Simulation summary

Formula; Case; Functional; Remark; Hf 4f7/2 binding energy shift relative to the substrate peak [eV]
hydroxylated monoclinic HfO2 (-111) facet with 2.3 terminal OH and 2.3 μ-OH groups per nm²; "surface Hf atom (bonded to 6 O, and to O of the adsorbate; 1.9 Å below the adsorbate-free surface's top heavy atom; one of 2 alike) beside intact adsorbed tricarbonyl(1,3-cyclohexadiene)ruthenium, at a coverage of 0.76/nm²"; HSE06 ΔSCF on r2SCAN+rVV10 geometries; "its lab check passed, but had no case like this; less sure for a transition metal in a compound"; 0.24